RPBE predicts that rock-salt TmTe [Fm-3m, No. 225] (4f electrons in the valence) has a TO phonon at Γ of 108 cm⁻¹. In experiments on TmTe (Fm-3m), the zone-centre TO phonon is 115 cm⁻¹ (IR reflectivity).
revTPSS predicts that rock-salt SrO has a TO phonon at Γ of 206 cm⁻¹. As measured, it has a zone-centre TO phonon of 227 cm⁻¹.
r2SCANh predicts that SrBi2Nb2O9 [Cmc21] (remark: the highest polar mode's) has a TO phonon at Γ of 903 cm⁻¹.
revPBE gives TlCl [Pm-3m] (remark: negative for an imaginary frequency, so the structure is unstable in this method) a TO phonon at Γ of -37.3 cm⁻¹. As measured, it has a zone-centre TO phonon of 63 cm⁻¹ (infrared reflectivity oscillator fit).